Computed values

Q: What does LDA give for Cd2HgF6 in No. 71 (remark: doubtful)?
A: The directionally averaged hole effective mass (harmonic mean) is 4.556 m_e.

Q: What does revPBE give for a sheet of Al2SeS (+3% biaxial strain in its plane)?
A: The valence band maximum below the vacuum level is 5.6 eV.

Q: What does MACE-MPA-0 (machine-learned potential) give for Sr2ZrNbO6 in No. 123?
A: The min. optical phonon freq. at Γ (imag. as negative) is -80.51 cm^-1.

Q: What does MACE-MPA-0 (machine-learned potential) give for W3TiS4Te4 in No. 6 (remark: doubtful: it includes the strain energy of another functional's geometry)?
A: The heat of formation is -0.5 eV/atom.